{"formula": "KHgI₃ (potassium triiodomercurate)", "sg": "Pna2₁", "xc": "r2SCAN+rVV10", "quadrupole coupling size (Hg) [MHz]": 373, "highest NQR line (Hg) [MHz]": 187}
{"formula": "CaAu₄Ge₂", "sg": "C2/m", "xc": "r²SCAN", "quadrupole coupling size (Au) [MHz]": 298, "highest NQR line (Au) [MHz]": 150}
{"formula": "BaIr₂GeP", "sg": "I4mm", "xc": "r²SCAN", "quadrupole coupling size (Ir) [MHz]": 234, "highest NQR line (Ir) [MHz]": 120}
{"formula": "TiNb₆Au", "sg": "Amm2", "xc": "r²SCAN", "quadrupole coupling size (Au) [MHz]": 341, "highest NQR line (Au) [MHz]": 171}
{"formula": "BaIr2P2", "sg": "C2/c", "xc": "r²SCAN", "quadrupole coupling size (Ir) [MHz]": 338, "highest NQR line (Ir) [MHz]": 187}
{"formula": "CrPd₄Au", "sg": "C2/m", "xc": "r²SCAN", "quadrupole coupling size (Au) [MHz]": 96.8, "highest NQR line (Au) [MHz]": 49.7}
{"formula": "NiPdIrO₆", "sg": "P3̄1c", "xc": "r2SCAN+U", "quadrupole coupling size (Ir) [MHz]": 117, "highest NQR line (Ir) [MHz]": 58.5}
{"formula": "CaMg₉Au₂", "sg": "I4₁/amd", "xc": "r²SCAN", "quadrupole coupling size (Au) [MHz]": 133, "highest NQR line (Au) [MHz]": 68.4}
{"formula": "LaIr₄In₂Ge₄", "sg": "I4̄2m", "xc": "r²SCAN", "quadrupole coupling size (Ir) [MHz]": 249, "highest NQR line (Ir) [MHz]": 125}
{"formula": "Ca2Au4Al5", "sg": "Fmmm", "xc": "r²SCAN", "quadrupole coupling size (Au) [MHz]": 283, "highest NQR line (Au) [MHz]": 142}
{"formula": "La2IrAuC", "sg": "P4/mmm", "xc": "r²SCAN", "quadrupole coupling size (Ir) [MHz]": 1451, "highest NQR line (Ir) [MHz]": 726, "field gradient Vzz (Au) [×10²¹ V/m²]": -7.07, "field gradient's asymmetry (Au)": 0.00, "quadrupole coupling size (Au) [MHz]": 93.5, "highest NQR line (Au) [MHz]": 46.8}
{"formula": "Cs₂KHgCl₅", "sg": "Cmc2₁", "xc": "r2SCAN+rVV10", "quadrupole coupling size (Hg) [MHz]": 64.3, "highest NQR line (Hg) [MHz]": 32.2}
{"formula": "SrAuZn2Al", "sg": "I4mm", "xc": "r²SCAN", "quadrupole coupling size (Au) [MHz]": 86.1, "highest NQR line (Au) [MHz]": 43.1, "field gradient's asymmetry (Zn)": 0.01}
{"formula": "La2IrS5", "sg": "Pbam", "xc": "r²SCAN", "quadrupole coupling size (Ir) [MHz]": 106, "highest NQR line (Ir) [MHz]": 54.2}
{"formula": "Ag₂PbAuBr₈", "sg": "P2/m", "xc": "r2SCAN+rVV10", "quadrupole coupling size (Au) [MHz]": 206, "highest NQR line (Au) [MHz]": 105}
{"formula": "K₂Au(IO₃)₅", "sg": "Cmc2₁", "xc": "r²SCAN", "quadrupole coupling size (Au) [MHz]": 206, "highest NQR line (Au) [MHz]": 103}
{"formula": "Ca₂Au₂In", "sg": "Immm", "xc": "r²SCAN", "quadrupole coupling size (Au) [MHz]": 331, "highest NQR line (Au) [MHz]": 169}
{"formula": "PrTiGe", "sg": "P4/nmm", "xc": "r²SCAN", "quadrupole coupling size (Ge) [MHz]": 15.5, "highest NQR line (Ge) [MHz]": 2.58}
{"formula": "Y2RhIrZn", "sg": "Imm2", "xc": "r²SCAN", "quadrupole coupling size (Ir) [MHz]": 665, "highest NQR line (Ir) [MHz]": 366}
{"formula": "Ca₅In₂Sb", "sg": "I4/mcm", "xc": "r²SCAN", "quadrupole coupling size (Sb) [MHz]": 39.9, "highest NQR line (Sb) [MHz]": 12.0}
{"formula": "Sc₂AuAl", "sg": "P4/mmm", "xc": "r²SCAN", "quadrupole coupling size (Au) [MHz]": 61.0, "highest NQR line (Au) [MHz]": 30.5}
{"formula": "Cs₂Hg₂CrBr₄", "sg": "I4/mmm", "xc": "r2SCAN+rVV10", "quadrupole coupling size (Hg) [MHz]": 118, "highest NQR line (Hg) [MHz]": 59.0}
{"formula": "Ti₃Mn₂Au", "sg": "P4/mmm", "xc": "r²SCAN", "quadrupole coupling size (Au) [MHz]": 214, "highest NQR line (Au) [MHz]": 107}
{"formula": "CuAuSb₄", "sg": "P2₁/c", "xc": "r²SCAN", "quadrupole coupling size (Au) [MHz]": 21.5, "highest NQR line (Au) [MHz]": 11.6}
{"formula": "BaIrN", "sg": "P4₂/mmc", "xc": "r²SCAN", "quadrupole coupling size (Ir) [MHz]": 1106, "highest NQR line (Ir) [MHz]": 554}
{"formula": "MgAu₃Zn₃", "sg": "R3̄", "xc": "r²SCAN", "quadrupole coupling size (Au) [MHz]": 231, "highest NQR line (Au) [MHz]": 118}
{"formula": "ZrRuIr2", "sg": "P4/mmm", "xc": "r²SCAN", "quadrupole coupling size (Ru) [MHz]": 5.20, "highest NQR line (Ru) [MHz]": 1.56, "field gradient Vzz (Ir) [×10²¹ V/m²]": 8.08, "field gradient's asymmetry (Ir)": 0.97, "quadrupole coupling size (Ir) [MHz]": 160, "highest NQR line (Ir) [MHz]": 91.4}
{"formula": "La₃MgZn", "sg": "Cmcm", "xc": "r²SCAN", "quadrupole coupling size (Zn) [MHz]": 0.285, "highest NQR line (Zn) [MHz]": 0.085}
{"formula": "Y₃IrPdAl₂Sn₂", "sg": "Amm2", "xc": "r²SCAN", "quadrupole coupling size (Pd) [MHz]": 15.6, "highest NQR line (Pd) [MHz]": 4.25}
{"formula": "Ba2IrPdGa6", "sg": "R-3m", "xc": "r²SCAN", "quadrupole coupling size (Ir) [MHz]": 98.5, "highest NQR line (Ir) [MHz]": 49.2}
{"formula": "Ti3IrAl2C", "sg": "Fd-3m", "xc": "r²SCAN", "quadrupole coupling size (Ir) [MHz]": 297, "highest NQR line (Ir) [MHz]": 149}
{"formula": "BaAu2SbSe4", "sg": "I222", "xc": "r2SCAN+rVV10", "quadrupole coupling size (Au) [MHz]": 518, "highest NQR line (Au) [MHz]": 260}